## L12 TiPd3
rSCAN results
remark: doubtful
average DOS within approximately ±0.2 eV of the Fermi level: 0.328 states/eV per atom
average vF: 2.580 10⁵ m/s

## LaCu2Sn2 (P4/nmm, tetragonal), +1.5% uniaxial strain along [001]
PBE results
remark: doubtful: the k-mesh, or the interpolation on it, may be too coarse
average DOS within approximately ±0.2 eV of the Fermi level: 0.360 states/eV per atom